First-principles data

Within r²SCAN+U, Ca2FePdO6 in C2/m is found to have a net magnetization of 0.00 Bohr magnetons per atom.
Within r²SCAN+U, CsVOF3 in Pbam is found to have a net magnetization of 0.00 Bohr magnetons per atom.
Sc4ZrO in C2/c was studied in r2SCAN, where its net magnetization equals 0.00 Bohr magnetons per atom.
Within r2SCAN, MgCoSn4 in I4/mcm is found to have a net magnetization of 0.17 Bohr magnetons per atom.
CuZn(SeO3)2 in P21/c was studied in r²SCAN+U, where its net magnetization equals 0.10 Bohr magnetons per atom.
Within r2SCAN, Sr3Ga2NbO9 in P-3m1 is found to have a net magnetization of 0.00 Bohr magnetons per atom.
Within r2SCAN, SrCa4Ga2 in P21/m is found to have a net magnetization of 0.02 Bohr magnetons per atom.
Zr6PtIn2 in P-62m was studied in r2SCAN, where its net magnetization equals 0.00 Bohr magnetons per atom.
MgCo2Sn2 in Pmmn was studied in r2SCAN, where its net magnetization equals 0.00 Bohr magnetons per atom.
Within r2SCAN, Cs2K3OsO6 in C2/m is found to have a net magnetization of 0.00 Bohr magnetons per atom.
Within r²SCAN+U, Li2Fe(CO3)(PO4) in P-1 is found to have a net magnetization of 0.00 Bohr magnetons per atom.
Within r2SCAN, Na3AgF6 in P21/c is found to have a net magnetization of 0.20 Bohr magnetons per atom.
Na2CuSi4O10 in P-1 was studied in r²SCAN+U, where its net magnetization equals 0.00 Bohr magnetons per atom.
Mn8Ge in Fmmm was studied in r2SCAN, where its net magnetization equals 0.00 Bohr magnetons per atom.
CrNi2Pt in I-4m2 was studied in r2SCAN, where its net magnetization equals 0.00 Bohr magnetons per atom.
Within r²SCAN+U, Cs2CeInCl6 in Pmmn is found to have a net magnetization of 0.10 Bohr magnetons per atom.
Within r2SCAN, Tl2Rh2US6 in C2/m is found to have a net magnetization of 0.00 Bohr magnetons per atom.
Within r2SCAN, FeCoNi2 in P4/mmm is found to have a net magnetization of 1.50 Bohr magnetons per atom.
Within r²SCAN+U, BiFeO(AsO4) in P-1 is found to have a net magnetization of 0.00 Bohr magnetons per atom.
Within r2SCAN, Ca3Fe3N5 in P-1 is found to have a net magnetization of 0.00 Bohr magnetons per atom.
Ra2Cu2NpS5 in C2/m was studied in r2SCAN, where its net magnetization equals 0.00 Bohr magnetons per atom.
Within r2SCAN, potassium tetrafluorocuprate(II) (K2CuF4) in Cmce is found to have a net magnetization of 0.14 Bohr magnetons per atom.
Within r2SCAN, Ba2CuRhO6 in C2/m is found to have a net magnetization of 0.40 Bohr magnetons per atom.
Within r2SCAN, Co2Al in P-3m1 is found to have a net magnetization of 0.96 Bohr magnetons per atom.